{"compound": "bare Cu(111)", "system": "reaction SiMe(NMe2)3 → SiMe(NMe2)2* + NMe2* (SiMe(NMe2)3 = tris(dimethylamino)(methyl)silane), 0.88 nm² cell, gas at 10 Pa", "method": "transition-state theory on optB88-vdW//r2SCAN+rVV10", "remark": "r2SCAN+rVV10 missed its lab check on sticking probabilities; crowded by its periodic images; the product can fall back, so it assumes a further step that takes 1 s; with estimated vibrations", "log10 of the net rate per site in s⁻¹ at 150 °C, ignoring competing reactions": -11.3, "log10 of the net rate per site in s⁻¹ at 250 °C, ignoring competing reactions": -11.8, "log10 of the net rate per site in s⁻¹ at 350 °C, ignoring competing reactions": -12.2, "log10 of the net rate per site in s⁻¹ at 450 °C, ignoring competing reactions": -12.5}